Relaxed structures from a DFT study of these cases:
- Cu on Si's site with added H near the interface of SiO2 on Si(001)
- Cu on Si's site near the interface of SiO2 on Si(001)

They can include metastable forms and reference structures, such as a clean host or a free molecule. Learned potentials proposed many of the starting structures, and made any amorphous part.

A periodic cell (CuH6O86Si165, net moment 1 μB), relaxed in r2SCAN:
258
Lattice="12.1738 0 0 0 12.1738 0 -0.3008 0.1299 29.8115" pbc="T T T"
O 0.97 8.333 0.005
O 5.977 6.078 0.105
Si 9.363 11.257 0.11
O 3.814 1.397 0.213
Si 2.466 8.955 0.405
Si 2.264 0.931 0.538
O 10.419 10.095 0.479
Si 4.488 5.558 0.64
Si 11.73 7.684 0.634
Si 7.118 10.573 0.629
Si 5.294 1.929 0.697
Si 11.911 3.918 0.731
Si 7.465 6.623 0.673
Si 9.563 3.291 0.893
O 9.881 0.311 1.013
Si 2.325 10.99 1.681
Si 3.522 7.347 1.826
Si 6.117 0.087 1.924
Si 1.118 2.442 1.947
Si 7.209 8.597 1.934
Si 10.909 9.439 1.925
Si 8.417 4.972 2.038
Si 12.104 5.875 1.987
Si 4.827 3.743 2.072
Si 9.664 1.402 2.219
Si 4.175 11.57 3.145
Si 5.33 8.017 3.243
Si 0.516 10.426 3.164
Si 2.921 3.15 3.314
Si 1.768 6.649 3.262
Si 9.043 9.104 3.336
Si 7.806 0.697 3.435
Si 11.584 1.792 3.448
Si 6.647 4.291 3.414
Si 10.249 5.563 3.39
Si 1.126 8.559 4.545
Si 3.546 1.231 4.561
Si 5.995 6.186 4.646
Si 4.751 9.814 4.628
Si 10.878 3.686 4.696
Si 2.366 4.925 4.724
Si 8.442 10.975 4.677
Si -0.049 12.119 4.723
Si 7.206 2.488 4.794
Si 9.653 7.353 4.765
Si 1.78 0.621 6.014
Si 5.33 1.842 6.024
Si 0.521 4.316 6.049
Si 4.203 5.536 6.042
Si 11.522 7.983 6.023
Si 2.931 9.166 5.975
Si 6.588 10.381 6.014
Si 9.067 3.079 6.084
Si 7.801 6.744 6.067
Si 10.262 11.575 6.054
Si 9.674 1.246 7.417
Si 1.142 2.463 7.369
Si 4.776 3.684 7.386
Si 8.434 4.909 7.42
Si -0.073 6.146 7.394
Si 3.565 7.361 7.38
Si 7.193 8.571 7.41
Si 10.875 9.771 7.419
Si 2.357 10.981 7.377
Si 5.98 12.204 7.387
Si 7.818 0.649 8.741
Si 2.955 3.077 8.74
Si 11.504 1.885 8.764
Si 6.603 4.273 8.761
Si 10.274 5.534 8.76
Si 1.753 6.735 8.751
Si 5.381 7.941 8.779
Si 9.029 9.163 8.765
Si 0.527 10.421 8.75
Si 4.164 11.578 8.757
Si -0.074 0.072 10.129
Si 3.56 1.252 10.104
Si 7.239 2.47 10.127
Si 10.923 3.73 10.141
Si 2.376 4.9 10.108
Si 5.991 6.091 10.137
Si 9.612 7.324 10.122
Si 1.113 8.574 10.072
Si 4.765 9.763 10.129
Si 8.419 11.004 10.106
Si 11.451 7.977 11.424
Si 1.745 0.68 11.504
Si 5.399 1.843 11.457
Si 9.079 3.123 11.476
Si 0.6 4.347 11.531
Si 4.173 5.461 11.525
Si 7.813 6.682 11.522
Si 2.919 9.111 11.461
Si 6.59 10.387 11.472
Si 10.241 11.654 11.453
Si 9.684 1.316 12.832
Si 0.066 6.28 12.81
Si 3.437 7.268 12.84
Si 7.127 8.528 12.8
Si 10.79 9.794 12.755
Si 2.305 10.951 12.776
Si 5.989 12.216 12.836
Si 1.218 2.518 12.926
Si 4.823 3.621 12.879
Si 8.501 4.888 12.93
Si 8.952 9.191 14.117
Si 0.461 10.31 14.099
Si 4.134 11.511 14.129
Si 7.83 0.744 14.164
Si 11.509 1.92 14.217
Si 10.453 5.577 14.2
Si 5.29 7.912 14.186
Si 6.621 4.222 14.292
Cu 1.772 6.576 14.338
Si 3.084 2.993 14.358
Si 9.718 7.424 15.443
Si 8.353 11.054 15.435
Si -0.117 12.158 15.429
Si 5.974 6.13 15.514
Si 0.981 8.457 15.464
Si 4.75 9.742 15.549
Si 3.597 1.04 15.64
Si 10.98 3.749 15.63
Si 2.633 4.902 15.658
Si 7.176 2.383 15.762
Si 7.946 6.59 16.66
Si 10.257 11.444 16.733
Si 2.784 9.256 16.77
Si 6.425 10.905 16.781
Si 1.769 12.213 16.82
Si 8.935 3.566 16.882
Si 0.765 4.313 16.937
Si 11.247 8.493 16.903
Si 5.546 1.029 17.005
O 8.32 5.069 17.131
Si 4.404 5.457 17.123
O 10.719 9.978 17.306
O 2.237 10.711 17.287
O 0.451 5.748 17.642
H 9.991 0.175 17.884
H 5.034 4.325 17.869
O 7.825 7.606 17.93
O 3.041 8.311 18.097
O 1.303 0.696 18.236
O 1.022 3.292 18.195
O 6.895 10.151 18.175
O 9.28 3.113 18.42
O 11.381 7.838 18.39
Si 4.153 7.253 18.66
Si 7.013 8.671 18.827
Si 11.746 6.341 18.851
O 10.393 5.484 19.009
O 5.508 8.101 18.972
Si 1.591 2.053 19.053
Si 4.614 1.334 19.205
O 3.202 2.176 19.244
Si 9.697 4.155 19.601
O 4.335 12.006 19.804
O 5.625 2.127 20.196
O 0.446 6.345 20.19
O 3.716 6.72 20.157
O 7.818 8.81 20.219
O 8.411 4.628 20.431
O 0.796 1.95 20.463
O 10.782 3.418 20.509
H 2.138 11.001 20.591
O 6.077 5.724 20.796
O 10.594 0.869 21.141
O 8.007 1.471 21.072
H 2.428 7.962 21.134
O 8.72 11.142 21.121
Si 3.469 11.384 21.054
Si 11.548 2.189 21.192
Si 4.715 6.357 21.403
Si 6.559 2.028 21.513
Si 7.279 4.923 21.521
Si 8.122 9.698 21.538
Si 9.112 0.438 21.646
Si 0.556 6.939 21.682
O 4.211 10.093 21.686
O 1.742 8.027 21.807
O 6.734 3.518 22.12
O 11.335 7.649 22.066
O 3.358 0.352 22.201
O 5.083 7.699 22.213
O 4.018 5.242 22.339
O 6.728 9.832 22.335
O 9.201 9.029 22.516
O 5.873 1.073 22.64
O 0.782 5.661 22.649
Si 5.242 9.261 22.598
O 11.785 2.639 22.73
O 7.789 5.839 22.759
Si 4.346 1.133 23.208
O 3.908 2.683 23.174
O 9.979 4.571 23.204
Si 10.398 8.236 23.227
O 9.023 0.527 23.263
Si 3.885 4.228 23.593
Si 11.005 3.504 23.855
Si 8.962 5.649 23.858
O 9.744 7.037 24.11
Si 1.08 5.295 24.186
O 11.287 9.153 24.23
O 4.98 9.431 24.197
O 2.463 4.494 24.301
O 11.292 0.231 24.462
Si 9.842 0.929 24.587
O 4.249 0.448 24.68
O 10.092 2.517 24.748
O -0.087 4.311 24.746
O 5.05 4.504 24.691
O 1.14 6.66 25.034
O 1.696 11.994 24.96
O 4.805 7.049 25.131
O 8.387 5.111 25.262
Si 5.433 8.504 25.451
O 7.061 8.491 25.603
Si 0.22 12.158 25.605
Si 11.179 9.38 25.84
Si 3.087 12.275 25.756
O 9.054 0.443 25.889
Si 4.947 5.619 25.863
O 9.586 9.43 26.102
O -0.243 10.752 26.306
Si 1.117 7.375 26.48
O 2.259 8.522 26.502
O 0.314 1.321 26.56
O 11.862 8.135 26.64
Si 8.069 9.265 26.618
O 2.911 1.395 26.726
Si 7.751 5.075 26.739
O 3.311 11.005 26.726
O 3.677 5.256 26.773
O 6.282 5.748 26.754
O 7.448 10.75 26.817
O 4.818 8.97 26.881
O 7.459 3.553 27.18
Si 8.272 12.095 27.18
Si 3.323 9.479 27.253
Si 1.558 1.93 27.451
O 1.751 3.551 27.614
O 1.382 6.21 27.596
O 7.265 1.036 27.757
Si 2.475 5.009 27.814
O 8.735 5.875 27.756
O 8.165 8.471 28.023
Si 7.283 2.518 28.4
O 9.321 11.733 28.357
Si 8.738 7.152 28.788
O 3.019 9.386 28.843
O 1.272 1.214 28.88
H -0.163 4.29 29.134
O 5.89 2.618 29.239
H 6.028 10.485 29.199
O 8.558 2.798 29.347
O 3.158 5.156 29.28
O 10.267 7.426 29.322

A periodic cell (CuH6O86Si165, net moment 1 μB), relaxed in r2SCAN:
258
Lattice="12.1738 0 0 0 12.1738 0 -0.3008 0.1299 29.8115" pbc="T T T"
O 0.981 8.326 0.004
O 5.987 6.074 0.102
Si 9.376 11.248 0.112
O 3.828 1.386 0.213
Si 2.477 8.948 0.406
Si 2.277 0.923 0.542
O 10.436 10.09 0.485
Si 4.497 5.553 0.634
Si 11.742 7.676 0.635
Si 7.132 10.566 0.63
Si 5.306 1.92 0.699
Si 11.925 3.912 0.735
Si 7.474 6.622 0.674
Si 9.576 3.287 0.894
O 9.891 0.309 1.008
Si 2.339 10.981 1.683
Si 3.533 7.339 1.826
Si 6.131 0.079 1.927
Si 1.134 2.436 1.949
Si 7.218 8.591 1.938
Si 10.924 9.431 1.929
Si 8.429 4.968 2.038
Si 12.118 5.87 1.988
Si 4.837 3.737 2.068
Si 9.678 1.396 2.218
Si 4.189 11.56 3.148
Si 5.339 8.01 3.245
Si 0.532 10.417 3.167
Si 2.937 3.141 3.318
Si 1.781 6.642 3.264
Si 9.055 9.096 3.337
Si 7.822 0.69 3.436
Si 11.601 1.782 3.447
Si 6.657 4.284 3.414
Si 10.262 5.559 3.391
Si 1.14 8.552 4.549
Si 3.562 1.22 4.565
Si 6.008 6.181 4.647
Si 4.762 9.805 4.633
Si 10.898 3.68 4.691
Si 2.382 4.919 4.726
Si 8.457 10.966 4.678
Si -0.031 12.111 4.725
Si 7.218 2.478 4.795
Si 9.667 7.348 4.767
Si 1.797 0.609 6.022
Si 5.343 1.828 6.032
Si 4.218 5.531 6.045
Si 11.538 7.976 6.027
Si 2.942 9.158 5.982
Si 6.603 10.375 6.015
Si 9.087 3.073 6.073
Si 0.539 4.308 6.05
Si 7.814 6.742 6.067
Si 10.28 11.559 6.053
Si 9.688 1.235 7.4
Si 1.162 2.455 7.37
Si 4.794 3.677 7.386
Si 8.457 4.903 7.406
Si -0.054 6.139 7.395
Si 3.579 7.354 7.387
Si 7.211 8.571 7.412
Si 10.898 9.762 7.43
Si 2.368 10.967 7.393
Si 5.987 12.187 7.401
Si 7.836 0.646 8.73
Si 11.514 1.865 8.748
Si 2.974 3.076 8.744
Si 6.633 4.266 8.746
Si 10.29 5.529 8.753
Si 1.768 6.726 8.761
Si 5.398 7.944 8.776
Si 9.049 9.162 8.771
Si 0.547 10.401 8.78
Si 4.168 11.556 8.784
Si -0.061 0.07 10.134
Si 3.574 1.25 10.11
Si 7.257 2.462 10.117
Si 10.925 3.704 10.112
Si 2.385 4.891 10.12
Si 6.029 6.091 10.105
Si 9.638 7.32 10.122
Si 1.131 8.546 10.112
Si 8.444 11.017 10.102
Si 4.771 9.735 10.169
Si 1.756 0.685 11.509
Si 5.422 1.832 11.452
Si 9.092 3.11 11.466
Si 0.579 4.315 11.503
Si 4.232 5.452 11.477
Si 7.834 6.686 11.505
Si 11.466 7.946 11.456
Si 2.924 9.074 11.53
Si 6.619 10.409 11.464
Si 10.261 11.656 11.468
Si 4.838 3.626 12.842
Si -0.004 6.169 12.816
Si 7.217 8.57 12.769
Si 10.838 9.797 12.765
Si 2.337 10.97 12.783
Si 9.703 1.325 12.854
Si 1.183 2.518 12.934
Si 8.482 4.873 12.904
Si 3.608 7.205 12.889
Si 6.023 12.227 12.851
Si 9.002 9.218 14.125
Si 0.489 10.384 14.1
Si 4.144 11.586 14.137
Si 7.857 0.757 14.196
Si 10.388 5.539 14.185
Cu 1.766 6.851 14.166
Si 5.411 8.009 14.153
Si 11.498 1.929 14.287
Si 3.063 3.086 14.301
Si 6.615 4.231 14.259
Si 2.809 5.184 15.437
Si 6.11 6.215 15.429
Si 9.773 7.429 15.416
Si 1.05 8.577 15.474
Si 4.768 9.8 15.542
Si 8.39 11.065 15.474
Si -0.13 12.155 15.48
Si 3.575 1.142 15.637
Si 10.854 3.747 15.68
Si 7.128 2.407 15.762
O 1.403 5.233 16.284
Si 8.011 6.639 16.649
Si 1.773 0.119 16.824
Si 11.344 8.449 16.833
Si 2.81 9.369 16.797
Si 6.431 10.953 16.779
Si 10.29 11.354 16.819
Si 8.834 3.583 16.902
Si 5.517 1.069 17.005
Si 4.508 5.666 17.003
O 8.277 5.107 17.164
Si 0.32 4.505 17.263
O 2.354 10.846 17.339
O 10.729 9.866 17.378
H 4.901 4.381 17.658
O 7.814 7.684 17.882
H 10.036 12.235 17.988
O 3.078 8.415 18.124
O 1.27 0.797 18.218
O 1.103 3.392 18.167
O 11.609 7.585 18.187
O 6.881 10.217 18.191
O 9.198 3.132 18.438
Si 4.191 7.348 18.651
Si 11.682 6.087 18.788
Si 7.038 8.733 18.823
O 5.541 8.161 19.041
Si 1.59 2.133 19.052
O 10.173 5.587 19.13
Si 4.603 1.37 19.214
O 3.199 2.223 19.26
Si 9.587 4.166 19.637
O 4.323 12.046 19.813
O 0.396 6.162 20.136
O 3.714 6.716 20.097
O 5.622 2.158 20.199
O 7.886 8.851 20.187
O 0.775 2.021 20.447
O 10.765 3.456 20.456
O 8.306 4.518 20.515
H 2.145 10.981 20.57
O 6.034 5.717 20.819
H 2.371 7.866 20.948
Si 3.46 11.393 21.049
O 10.567 0.914 21.13
O 7.989 1.528 21.116
O 8.679 11.192 21.128
Si 11.52 2.236 21.171
Si 4.662 6.358 21.389
Si 6.519 2.04 21.539
Si 8.143 9.719 21.528
Si 7.194 4.902 21.588
Si 0.518 6.864 21.587
O 1.683 7.98 21.613
Si 9.093 0.478 21.658
O 4.24 10.126 21.681
O 11.313 7.593 22.007
O 3.307 0.347 22.207
O 6.624 3.514 22.204
O 5.011 7.7 22.203
O 3.948 5.241 22.312
O 6.745 9.767 22.326
O 9.256 9.077 22.484
O 5.831 1.039 22.622
O 0.79 5.652 22.626
Si 5.239 9.254 22.589
O 11.756 2.682 22.708
O 7.728 5.837 22.798
Si 4.31 1.122 23.204
O 3.884 2.675 23.165
O 9.943 4.583 23.186
Si 10.418 8.223 23.181
O 9.023 0.542 23.275
Si 3.855 4.224 23.572
Si 10.981 3.532 23.846
Si 8.938 5.661 23.859
O 9.722 7.053 24.071
Si 1.072 5.303 24.168
O 11.327 9.114 24.193
O 4.988 9.43 24.189
O 2.438 4.475 24.297
O 11.303 0.255 24.451
Si 9.851 0.947 24.593
O 4.241 0.442 24.679
O 10.089 2.536 24.749
O -0.117 4.348 24.733
O 5.031 4.518 24.655
O 1.159 6.668 25.012
O 1.698 11.992 24.957
O 4.801 7.053 25.131
O 8.408 5.121 25.277
Si 5.437 8.505 25.447
O 7.064 8.483 25.597
Si 0.22 12.156 25.598
Si 4.942 5.614 25.845
Si 11.19 9.361 25.8
Si 3.085 12.271 25.759
O 9.08 0.452 25.901
O 9.594 9.412 26.048
O -0.247 10.74 26.271
Si 1.126 7.37 26.465
O 2.267 8.518 26.501
O 0.315 1.308 26.569
O 11.868 8.125 26.62
Si 8.087 9.257 26.597
O 2.912 1.392 26.728
Si 7.751 5.068 26.744
O 6.279 5.73 26.735
O 3.307 11.003 26.731
O 3.677 5.239 26.758
O 7.474 10.745 26.799
O 4.825 8.977 26.875
O 7.466 3.542 27.179
Si 8.291 12.088 27.181
Si 3.328 9.476 27.253
Si 1.559 1.922 27.456
O 1.751 3.543 27.617
O 1.386 6.201 27.578
O 7.282 1.024 27.763
Si 2.479 5.001 27.805
O 8.726 5.866 27.77
O 8.198 8.471 28.005
Si 7.296 2.509 28.402
O 9.337 11.716 28.357
Si 8.748 7.153 28.789
O 3.03 9.377 28.844
O 1.28 1.205 28.886
H -0.15 4.286 29.138
O 5.904 2.607 29.241
H 6.044 10.477 29.198
O 8.572 2.796 29.347
O 3.167 5.159 29.269
O 10.278 7.418 29.325

A periodic cell (CuH6O86Si165, charge +1), relaxed in r2SCAN:
258
Lattice="12.1738 0 0 0 12.1738 0 -0.3008 0.1299 29.8115" pbc="T T T"
O 0.968 8.337 0.014
O 5.977 6.083 0.114
Si 9.363 11.263 0.111
O 3.815 1.4 0.224
Si 2.465 8.96 0.405
Si 2.263 0.937 0.539
O 10.415 10.097 0.485
Si 4.486 5.563 0.639
Si 11.727 7.688 0.636
Si 7.118 10.579 0.631
Si 5.295 1.934 0.699
Si 11.908 3.923 0.735
Si 7.467 6.628 0.674
Si 9.56 3.294 0.897
O 9.88 0.31 1.026
Si 2.325 10.995 1.686
Si 3.522 7.351 1.829
Si 6.117 0.091 1.93
Si 7.209 8.603 1.938
Si 10.906 9.445 1.929
Si 1.115 2.447 1.951
Si 8.415 4.975 2.043
Si 12.101 5.88 1.993
Si 4.824 3.748 2.076
Si 9.661 1.405 2.225
Si 5.33 8.022 3.245
Si 0.515 10.432 3.167
Si 4.174 11.575 3.15
Si 2.918 3.155 3.316
Si 1.766 6.656 3.264
Si 9.041 9.112 3.344
Si 7.803 0.703 3.444
Si 6.643 4.296 3.419
Si 10.245 5.569 3.395
Si 11.581 1.799 3.454
Si 1.125 8.565 4.549
Si 3.543 1.236 4.567
Si 4.75 9.818 4.633
Si 10.875 3.693 4.704
Si 2.363 4.931 4.727
Si 5.994 6.192 4.652
Si 8.443 10.982 4.69
Si 12.124 12.125 4.729
Si 7.202 2.494 4.803
Si 9.651 7.359 4.771
Si 1.776 0.628 6.022
Si 5.322 1.85 6.032
Si 4.199 5.544 6.044
Si 11.522 7.989 6.027
Si 2.929 9.173 5.978
Si 6.586 10.384 6.022
Si 9.063 3.088 6.092
Si 0.52 4.324 6.054
Si 7.799 6.749 6.075
Si 10.265 11.584 6.066
Si 5.974 0.034 7.391
Si 9.676 1.261 7.429
Si 1.141 2.473 7.379
Si 4.77 3.696 7.393
Si 8.432 4.919 7.432
Si -0.071 6.152 7.401
Si 3.561 7.368 7.384
Si 7.192 8.574 7.421
Si 10.877 9.774 7.426
Si 2.352 10.984 7.385
Si 7.814 0.655 8.737
Si 11.509 1.901 8.78
Si 2.951 3.092 8.752
Si 6.596 4.281 8.769
Si 10.281 5.539 8.77
Si 1.752 6.743 8.759
Si 5.372 7.945 8.787
Si 9.033 9.165 8.774
Si 0.526 10.421 8.762
Si 4.156 11.584 8.763
Si -0.078 0.076 10.13
Si 3.561 1.263 10.105
Si 7.237 2.473 10.121
Si 2.375 4.918 10.129
Si 5.985 6.101 10.147
Si 9.616 7.324 10.133
Si 1.116 8.572 10.091
Si 4.764 9.767 10.138
Si 8.415 11.011 10.098
Si 10.928 3.75 10.17
Si 11.453 7.988 11.45
Si 10.23 11.67 11.446
Si 1.744 0.69 11.492
Si 5.404 1.841 11.454
Si 9.071 3.123 11.475
Si 7.81 6.684 11.523
Si 2.915 9.115 11.483
Si 6.593 10.394 11.469
Si 0.618 4.365 11.575
Si 4.168 5.46 11.553
Si 10.778 9.816 12.748
Si 9.674 1.319 12.832
Si 7.153 8.541 12.789
Si 2.316 10.974 12.77
Si 5.997 12.219 12.836
Si 1.215 2.509 12.932
Si 4.822 3.607 12.885
Si 8.464 4.875 12.922
Si 0.002 6.291 12.879
Si 3.506 7.297 12.877
Si 8.956 9.203 14.12
Si 0.455 10.36 14.07
Si 4.15 11.503 14.125
Si 7.832 0.742 14.172
Si 11.497 1.924 14.214
Si 10.381 5.55 14.209
Si 5.351 7.924 14.199
Si 6.609 4.211 14.303
Cu 1.794 6.561 14.336
Si 3.09 2.93 14.357
Si 0.967 8.46 15.338
Si 9.68 7.412 15.43
Si 8.351 11.055 15.446
Si -0.127 12.178 15.437
Si 5.978 6.122 15.52
Si 4.772 9.742 15.544
Si 10.957 3.741 15.629
Si 2.644 4.85 15.606
Si 3.607 1 15.656
Si 7.168 2.374 15.769
Si 7.935 6.582 16.688
Si 2.793 9.201 16.71
Si 10.263 11.424 16.738
Si 11.247 8.454 16.845
Si 6.428 10.906 16.799
Si 1.768 12.169 16.82
Si 8.924 3.553 16.898
Si 0.76 4.282 16.903
Si 5.55 1.024 17.023
O 8.316 5.059 17.138
Si 4.391 5.431 17.101
O 2.17 10.626 17.214
O 10.759 9.947 17.252
O 0.519 5.701 17.655
H 5.024 4.276 17.806
H 10.011 0.117 17.919
O 7.829 7.596 17.954
O 3.019 8.248 18.03
O 1.03 3.198 18.096
O 6.9 10.144 18.182
O 1.348 0.616 18.264
O 11.437 7.806 18.321
O 9.272 3.104 18.431
Si 4.142 7.224 18.642
Si 11.782 6.318 18.833
Si 6.999 8.662 18.84
O 5.487 8.098 18.922
Si 1.597 2.011 19.034
O 10.422 5.466 18.961
Si 4.612 1.331 19.219
O 3.202 2.176 19.231
Si 9.707 4.163 19.597
O 4.324 12.002 19.799
O 3.717 6.714 20.146
O 5.622 2.127 20.201
O 0.448 6.353 20.187
O 7.783 8.802 20.238
O 0.786 1.95 20.432
O 8.429 4.669 20.418
O 10.791 3.428 20.502
H 2.131 11.007 20.605
O 6.084 5.737 20.785
O 10.589 0.872 21.125
O 8.006 1.467 21.066
H 2.432 7.974 21.137
O 8.716 11.137 21.116
Si 3.464 11.387 21.063
Si 11.546 2.188 21.183
Si 4.719 6.36 21.399
Si 6.565 2.034 21.515
Si 7.29 4.94 21.512
Si 9.111 0.434 21.642
Si 8.111 9.7 21.551
Si 0.555 6.951 21.682
O 4.21 10.097 21.688
O 1.736 8.044 21.798
O 6.751 3.529 22.1
O 11.332 7.658 22.06
O 3.366 0.363 22.2
O 5.079 7.708 22.201
O 4.026 5.244 22.332
O 6.723 9.844 22.353
O 9.195 9.026 22.518
O 5.879 1.087 22.647
O 0.786 5.673 22.645
Si 5.237 9.266 22.607
O 11.789 2.638 22.717
O 7.794 5.849 22.756
Si 4.35 1.143 23.214
O 3.91 2.691 23.172
O 9.979 4.57 23.195
Si 10.398 8.239 23.229
O 9.028 0.522 23.257
Si 3.888 4.236 23.591
Si 11.007 3.504 23.845
Si 8.966 5.65 23.856
O 9.753 7.035 24.109
Si 1.081 5.302 24.182
O 11.286 9.157 24.23
O 4.969 9.43 24.203
O 2.467 4.508 24.297
O 11.295 0.232 24.461
Si 9.845 0.929 24.584
O 4.251 0.455 24.683
O 10.094 2.517 24.738
O -0.083 4.311 24.734
O 5.054 4.509 24.689
O 1.135 6.664 25.034
O 1.699 11.998 24.962
O 4.803 7.051 25.136
O 8.389 5.112 25.259
Si 5.43 8.505 25.458
O 7.058 8.497 25.606
Si 0.221 12.159 25.606
Si 11.178 9.383 25.84
Si 3.089 12.28 25.759
O 9.055 0.446 25.887
Si 4.95 5.62 25.865
O 9.585 9.432 26.103
O -0.243 10.755 26.307
Si 1.115 7.379 26.48
O 2.257 8.527 26.503
O 0.313 1.322 26.563
O 11.861 8.138 26.642
Si 8.068 9.269 26.619
O 2.911 1.4 26.73
Si 7.754 5.078 26.737
O 3.314 11.01 26.73
O 3.681 5.252 26.777
O 6.286 5.75 26.755
O 7.45 10.755 26.824
O 4.816 8.972 26.888
O 7.464 3.557 27.184
Si 8.274 12.1 27.179
Si 3.321 9.484 27.253
Si 1.557 1.934 27.451
O 1.748 3.555 27.619
O 1.385 6.215 27.596
O 7.267 1.039 27.761
Si 2.476 5.011 27.813
O 8.738 5.879 27.755
O 8.164 8.476 28.026
Si 7.284 2.521 28.4
O 9.323 11.742 28.361
Si 8.739 7.156 28.785
O 3.015 9.392 28.846
O 1.271 1.221 28.884
H -0.162 4.296 29.14
O 5.892 2.621 29.244
H 6.02 10.49 29.206
O 3.156 5.161 29.283
O 10.265 7.428 29.329
O 8.556 2.801 29.355
